{"compound": "hexagonal La2O3", "system": "Y-for-La substitution next to an Y-for-La substitution, charge -1, spin 1/2, about C1 symmetry, nucleus: La with 7 O at 2.36 to 2.89 Å, 3.73 Å from the atom with the most spin", "method": "PBEsol on HSE06 geometries", "remark": "the defect's images may have set the spin's place; the isotropic part lacks core polarization", "isotropic ¹³⁹La hyperfine coupling a [MHz]": -6.06, "axial ¹³⁹La hyperfine coupling b (A∥ = a + 2b) [MHz]": 3.42}